First-principles data

When Rb2TeCl6 (Fm-3m) is measured, the density is 3.146 g/cm³ and a = 10.233 Å (K2PtCl6 type, single crystal, Weissenberg and precession X-ray). When vacancy-ordered double perovskite Rb2TeCl6 is calculated with r2SCAN meta-GGA, the density is 3.123 g/cm³, the mean distance to the nearest neighbour is 2.788 Å, the lattice constant a is 10.28 Å and the mean distance from the Cl site to its first shell of neighbours is 2.546 Å.

We ran DFT (PBEsol) on K2IrBr6 (Fm-3m) and found that its density of states within about 0.2 eV of the Fermi level is 0.817 states/eV per atom, its shear modulus (Hill average) is 5.21 GPa, its Young's modulus (Hill average) is 14.17 GPa, its elastic constant C11 is 19.17 GPa, its elastic constant C12 is 15.68 GPa and its elastic constant C44 is 10.39 GPa.

When MgZn3W4Se16 (C2) is calculated with PET-MAD-S 1.6 (machine-learned potential), the volume is 25 Å³ per atom.

We ran HSE06 hybrid DFT on CoPd4Ni2Ag (P4mm) (on the lattice of CoPd4Ni2Cu) and found that its density of states within about 0.2 eV of the Fermi level is 0.374 states/eV per atom, its spin polarisation near the Fermi level is -48.41 % and its largest spin moment on one atom is 2.401 μB.

We ran DFT (PBEsol) on ordered Sn0.25Si0.75O2 (C2) and found that its mean electron mass is 0.75 electron masses.

We ran SG4 on La2InTe (R-3m) (R-3m configuration) and found that its density of states within about 0.4 eV of the Fermi level is 0.631 states/eV per atom.

When Fe2Pt5Ni3 (C2/m) (-1% [010] uniaxial strain) is calculated with DFT (PBEsol), the volume is 13 Å³ per atom.

When Ag3AsS4 (I-42m) is calculated with TASK (remark: doubtful), the hole mass (harmonic mean over directions) is 0.930 m_e.